AlGaNP in P3m1 was studied in GGA-PBE (remark: doubtful), where its isotropic shear modulus μ (Hill approximation) equals 61.48 GPa, its VRH Young's modulus equals 154.5 GPa, its elastic stiffness coefficient c11 equals 185.4 GPa, its elastic stiffness coefficient c12 equals 61.79 GPa, its elastic stiffness coefficient c13 equals 54.47 GPa and its elastic stiffness coefficient c33 equals 246.1 GPa.
When MgF2 (rutile, P42/mnm) is measured, the electronic permittivity is 1.9. fluorite-type MgF2 was studied in GGA-PBEsol, where its lowest zone-center optical phonon frequency (negative if imaginary) equals 251.9 cm^-1 and its average high-frequency dielectric constant equals 2.171.